DFT results

## Nb4N3 (space group I4/mmm), Ru impurity, chemical potentials bounded by the elemental phases or spontaneous vacancy formation, competing compounds not considered
optB86b-vdW on r2SCAN geometries results
remark: the same calculation in r2SCAN missed its lab check
equilibrium activation energy of diffusion by Nb vacancies, from its most stable site (Nb-rich): 5.06 eV
equilibrium activation energy of diffusion by Nb vacancies, from its most stable site (N-rich): 3.05 eV

## NbN (niobium(III) nitride) (space group P-6m2), Mo impurity, chemical potentials bounded by the elemental phases or spontaneous vacancy formation, competing compounds not considered
PBEsol on r2SCAN geometries results
remark: the same calculation in r2SCAN missed its lab check
equilibrium activation energy of diffusion by Nb vacancies, from its most stable site (Nb-rich): 6.88 eV
equilibrium activation energy of diffusion by Nb vacancies, from its most stable site (N-rich): 4.22 eV